Calculated properties

At the LAK on r²SCAN+rVV10 geometries level, Te-substituted 2H-WSe2 (P63/mmc, 2.08% of Se replaced, N_Te = 6.7×10²⁰ cm⁻³) (layered bulk crystal, periodic neutral dopants, pristine r2SCAN+rVV10 cell, no SOC) (remark: not checked against measurements) shows an energy of the conduction valley at 0.25 of the way from K to H relative to the band edge (undoped host) of 0.262 eV, a change on doping in the energy of the conduction valley at 0.25 of the way from K to H relative to the band edge of 0.026 eV, a depth of the valence valley at K below the valence band edge (undoped host) of 0.222 eV and a change on doping in the depth of the valence valley at K below the valence band edge of -0.012 eV.
At the LAK on r²SCAN+rVV10 geometries level, Zr-substituted 2H-WSe2 (P63/mmc, 4.17% of W replaced, N_Zr = 6.7×10²⁰ cm⁻³) (layered bulk crystal, periodic neutral dopants, pristine r2SCAN+rVV10 cell, no SOC) (remark: not checked against measurements) shows an energy of the conduction valley at 0.25 of the way from K to H relative to the band edge (undoped host) of 0.262 eV, a change on doping in the energy of the conduction valley at 0.25 of the way from K to H relative to the band edge of 0.022 eV, a depth of the valence valley at K below the valence band edge (undoped host) of 0.222 eV and a change on doping in the depth of the valence valley at K below the valence band edge of -0.038 eV.